{"compound": "tetragonal BiY2O2", "space_group": "I4/mmm, tetragonal", "system": "zinc-for-bismuth substitution (ZnBi), 1 of 5 replaced", "method": "GGA-PBEsol", "substitution energy [eV]": 1.67}